PBEsol predicts that Cs2ThI6 in Fm-3m has a Poisson's ratio (Voigt–Reuss–Hill average) of 0.287, a polycrystalline longitudinal elastic wave velocity vl of 1.850 km/s, a polycrystalline transverse sound velocity of 1.012 km/s and a Debye temperature from elastic wave velocities of 93.30 K.
PBEsol gives Pd2MnGa in Fm-3m (external pressure of 20 GPa) a volume of 12.9 Å3/atom.